Computed values

crystal	symmetry	case	method	net spin moment of the cell [μB]	largest spin moment on one atom [μB]
FeCaSbO₅	C2/c	neutral Vac_Ca defect, calculated in a cell of 32 atoms	Hartree-Fock	0.000	4.379